First-principles data

## Sn2CuAg2 (space group I4/mmm, #139)
HISS results
density of states within about 0.2 eV of the Fermi level: 0.291 states/eV per atom

## CuPt-ordered InAs0.5Sb0.5, at a pressure of 4 GPa
rMS-RPBEl results
density of states within about 0.2 eV of the Fermi level: 0.027 states/eV per atom

## In4NP2As (space group Pmm2, #25)
HSE06 results
density of states within about 0.2 eV of the Fermi level: 0.012 states/eV per atom

## RuCoTa (space group P6_3/mmc, #194)
HISS results
density of states within about 0.2 eV of the Fermi level: 0.326 states/eV per atom

## Mn2IrCo2PdGa2 (space group P-4m2), at 8 GPa
GGA-PBEsol results
density of states within about 0.2 eV of the Fermi level: 0.408 states/eV per atom
spin polarisation near the Fermi level: 50.16 %
largest spin moment on one atom: 3.075 μB

## Rh3Ir (space group Pm-3m, #221)
HSE12s results
density of states within about 0.2 eV of the Fermi level: 0.765 states/eV per atom
mean Fermi velocity: 7.645 10⁵ m/s

## In4GdLa3 (space group P4/mmm, #123)
GGA-PBEsol results
density of states within about 0.2 eV of the Fermi level: 0.620 states/eV per atom
spin polarisation near the Fermi level: -10.47 %
largest spin moment on one atom: 6.849 μB

## In2CO (space group R-3m)
r²SCAN results
density of states within about 0.2 eV of the Fermi level: 0.098 states/eV per atom

## MoReS3Se (space group P3m1), at 2 GPa
r²SCAN results
remark: doubtful: the average over energy may be far from the value at the Fermi level itself, and can even change the other way
density of states within about 0.2 eV of the Fermi level: 0.403 states/eV per atom

## ordered BaMg0.75Zn0.25 (space group P4/mmm, #123), -1.2% (001) biaxial strain
GGA-PBEsol results
density of states within about 0.2 eV of the Fermi level: 0.833 states/eV per atom
energy relative to the unstrained cell: 0.862 meV/atom
mean in-plane stress, positive in tension: -0.331 GPa

## TaTi2MgO6 (space group R3, #146)
GGA-PBEsol results
density of states within about 0.2 eV of the Fermi level: 0.443 states/eV per atom

## Pd3SeS5 (space group R3, #146), +2% (0001) biaxial strain
r²SCAN results
density of states within about 0.2 eV of the Fermi level: 0.314 states/eV per atom

## SbPSe (space group P4/nmm)
LDA (VWN) results
remark: doubtful
density of states within about 0.2 eV of the Fermi level: 0.465 states/eV per atom

## PdUSb2 (space group P4/nmm, #129)
PBEsol+SOC results
remark: not the ground state
density of states within about 0.2 eV of the Fermi level: 1.418 states/eV per atom
largest spin moment on one atom: 1.345 μB
largest orbital moment on one atom, in size: 2.450 μB

## orthorhombic CuSrO2, at a pressure of 10 GPa
WC results
density of states within about 0.2 eV of the Fermi level: 0.165 states/eV per atom

## NiSc5Mg4 (space group P4/mmm, #123), +1% [001] uniaxial strain
r2SCAN+rVV10 results
density of states within about 0.2 eV of the Fermi level: 0.838 states/eV per atom
energy relative to the unstrained cell: 0.260 meV/atom
uniaxial stress, positive in tension: 0.400 GPa

## Ti2OF5 (space group Imm2, #44)
PBEsol+U results
density of states within about 0.2 eV of the Fermi level: 0.357 states/eV per atom
spin polarisation near the Fermi level: 100 %
largest spin moment on one atom: 0.527 μB

## Al3NiNb2 (space group R-3m, #166)
HSE06 results
density of states within about 0.2 eV of the Fermi level: 0.417 states/eV per atom
shear modulus (Hill average): 118.8 GPa
Young's modulus (Hill average): 289.2 GPa
elastic constant C11: 322.2 GPa
elastic constant C12: 73.33 GPa
elastic constant C13: 101.8 GPa

## ordered TiSi0.5Ge0.5 (space group C2/m, #12), -0.5% (100) biaxial strain
r²SCAN results
density of states within about 0.2 eV of the Fermi level: 0.517 states/eV per atom

## YC (space group P6_3/mmc, #194)
r2SCAN+SOC results
density of states within about 0.2 eV of the Fermi level: 1.008 states/eV per atom
mean Fermi velocity: 2.995 10⁵ m/s
energy relative to the Cmcm structure: 247.6 meV/atom

## PdPtCo2 (space group Pmmm, #47)
LDA results
density of states within about 0.2 eV of the Fermi level: 1.154 states/eV per atom
mean Fermi velocity: 3.094 10⁵ m/s
spin polarisation near the Fermi level: -65.28 %
shear modulus (Hill average): 124.2 GPa
Young's modulus (Hill average): 320.6 GPa
largest spin moment on one atom: 1.779 μB

## V2TaZrO6 (space group R3, #146)
GGA-PBEsol results
remark: doubtful: the average over energy may be far from the value at the Fermi level itself, and can even change the other way
density of states within about 0.2 eV of the Fermi level: 0.431 states/eV per atom

## IrS2 (space group P4_2/mnm, #136)
LDA (VWN) results
density of states within about 0.2 eV of the Fermi level: 0.965 states/eV per atom

## Al4Pt2Ni (space group C2/m, #12)
r²SCAN results
density of states within about 0.2 eV of the Fermi level: 0.351 states/eV per atom